| Crystal | Space group | Theory | Result |
|---|---|---|---|
| tetragonal intermetallic CaHfTiPt2 | I-4m2 | r2SCAN meta-GGA | bulk modulus 120 GPa |
| monoclinic rubidium sodium iron oxide Rb2NaFeO4 | C2 | r²SCAN+U | net moment 0.00 μB/atom |